First-principles data

Nb-Mn-Pt compound NbMnPt$_6$ in P4/mmm, tetragonal
functional: r²SCAN
average Bader volume of Nb: 11.3 Å3
average Bader volume of Mn: 10.0 Å3
average Bader volume of Pt: 16.9 Å3

AgBSe$_2$ in P2$_1$, monoclinic
functional: r2SCAN+rVV10
average Bader volume of Ag: 20.3 Å3
average Bader volume of B: 7.5 Å3
average Bader volume of Se: 28.8 Å3

Li-Pu-Ir compound LiPuIr in P4/nmm, tetragonal
functional: r²SCAN
average Bader volume of Li: 3.6 Å3
average Bader volume of Pu: 21.7 Å3
average Bader volume of Ir: 32.0 Å3

LiBeP (lithium beryllium phosphide) in P4/nmm, tetragonal
functional: r²SCAN
average Bader volume of Li: 3.6 Å3
average Bader volume of Be: 2.2 Å3
average Bader volume of P: 33.3 Å3

MgMnGa4Se8 in C2
functional: r2SCAN+rVV10
average Bader volume of Mg: 6.8 Å3
average Bader volume of Mn: 15.3 Å3
average Bader volume of Ga: 14.5 Å3
average Bader volume of Se: 33.5 Å3

La-In-Ga compound LaInGa in Imma, orthorhombic
functional: r²SCAN
average Bader volume of La: 25.5 Å3
average Bader volume of In: 29.8 Å3
average Bader volume of Ga: 25.4 Å3

C$_3$H$_9$Cl$_2$CuNO$_2$ in P2$_1$/c, monoclinic
functional: r2SCAN+rVV10
average Bader volume of N: 10.5 Å3
average Bader volume of H: 5.3 Å3
average Bader volume of Cu: 10.8 Å3
average Bader volume of C: 8.6 Å3
average Bader volume of O: 15.8 Å3
average Bader volume of Cl: 29.6 Å3

Rb$_2$AlTe$_3$O$_{12}$ in R$\bar{3}$m, rhombohedral
functional: r²SCAN
average Bader volume of Rb: 26.6 Å3
average Bader volume of Al: 3.1 Å3
average Bader volume of Te: 8.4 Å3
average Bader volume of O: 14.2 Å3

Cs$_2$FeVS$_4$ (cesium iron vanadium sulfide) in Fddd, orthorhombic
functional: r2SCAN+rVV10
average Bader volume of Cs: 37.7 Å3
average Bader volume of Fe: 12.6 Å3
average Bader volume of V: 10.1 Å3
average Bader volume of S: 33.4 Å3

alpha-zinc diphosphide
functional: r²SCAN
average Bader volume of Zn: 15.2 Å3
average Bader volume of P: 21.9 Å3

Tl$_2$PaSb$_2$Se$_6$ in C2/m, monoclinic
functional: r2SCAN+rVV10
average Bader volume of Tl: 31.8 Å3
average Bader volume of Pa: 21.8 Å3
average Bader volume of Sb: 22.2 Å3
average Bader volume of Se: 34.1 Å3

Rb$_2$LiMoF$_6$ (rubidium lithium molybdenum fluoride) in Fm$\bar{3}$m, cubic
functional: r2SCAN+U
average Bader volume of Rb: 22.3 Å3
average Bader volume of Li: 3.2 Å3
average Bader volume of Mo: 12.2 Å3
average Bader volume of F: 14.2 Å3

Sc-Ag-In compound ScAgIn$_2$ in P4/mmm, tetragonal
functional: r²SCAN
average Bader volume of Sc: 12.5 Å3
average Bader volume of Ag: 22.8 Å3
average Bader volume of In: 24.3 Å3

xanthiosite (nickel orthoarsenate) in P2$_1$/c, monoclinic
functional: r2SCAN+U
average Bader volume of Ni: 8.8 Å3
average Bader volume of As: 7.6 Å3
average Bader volume of O: 12.4 Å3

Sr-Ca-Mg compound Sr$_4$Ca$_4$Mg in I4/mmm, tetragonal
functional: r²SCAN
average Bader volume of Sr: 33.5 Å3
average Bader volume of Ca: 51.4 Å3
average Bader volume of Mg: 72.6 Å3

CsKBeBr$_4$ (cesium potassium beryllium bromide) in P2$_1$/m, monoclinic
functional: r2SCAN+rVV10
average Bader volume of Cs: 38.7 Å3
average Bader volume of K: 21.2 Å3
average Bader volume of Be: 2.1 Å3
average Bader volume of Br: 40.1 Å3